## orthorhombic intermetallic Ti4In (Immm, No. 71)
DFT (r2SCAN) results
mean atomic volume: 18.1 Å³/atom

## Ti4CuBi2 (I4/mcm), (100) surface, 10.5 Å film
DFT (r2SCAN) results
surface energy γ: 1.33 J/m²